Within rVV10, LaY<sub>2</sub>F<sub>3</sub>At<sub>6</sub> (No. 8) is found to have an E<sub>f</sub> of -2.36 eV atom⁻¹.

GdYMn<sub>2</sub>Fe<sub>2</sub>Si<sub>4</sub> (No. 21) was studied in r2SCAN meta-GGA (remark: doubtful), where its volume per atom equals 15.8 Å³/atom.

wurtzite magnesium telluride ((0001)-plane biaxial strain: -1.5%) was studied in rMGGAC, where its computed band gap equals 3.95 eV. Experiment gives unstrained MgTe (β, wurtzite, P63mc) a band gap of 3.49 eV (direct).

BeZn3Cd2S4Se2 (P1) was studied in r2SCAN meta-GGA, where its volume per atom equals 21.2 Å³/atom.

Within HSE06 hybrid DFT, Ge<sub>3</sub>Si<sub>2</sub>C (No. 156) ((10-10)-plane biaxial strain: +0.5%) is found to have a density of states within about 0.2 eV of the Fermi energy of 0.041 states/eV per atom, a strain energy E<sub>s</sub> of 0.620 meV atom⁻¹ and a ⟨σ<sub>∥</sub>⟩ (tension positive) of 1.101 GPa.

In<sub>4</sub>P<sub>3</sub>Sb (No. 38) ((100)-plane biaxial strain: +0.75%) was studied in DFT (PBEsol), where its lowest zone-center optical phonon frequency (negative if imaginary) equals 33.98 cm⁻¹.

Within BEEF-vdW, CaPtAl2 (R3m) is found to have a volume per atom of 21.8 Å³/atom.

Na<sub>3</sub>WO<sub>3</sub>F<sub>3</sub> (No. 146) (uniaxial strain ∥ [0001]: +1.2%) was studied in HSE06 hybrid DFT, where its computed band gap equals 6.19 eV.